Computed values

Formula, Symmetry, System, Theory, Result
Cd₃MgS₂Se₂, "Cmmm, no. 65", -, r2SCAN meta-GGA, longest center-to-vertex distance in the Mg coordination polyhedron 2.761 angstrom
HgAl₂Po₄, "I-4, no. 82", +3% (001) biaxial strain, HSE06 hybrid DFT, volume 36.5 Å³ per atom
B7NP6, I-4m2, +3% biaxial strain in the (001) plane, r²SCAN-L, electron band mass 0.36 m₀
GdYO₄, "Cm, no. 8", -, r2SCAN meta-GGA, electron band mass 1.52 m₀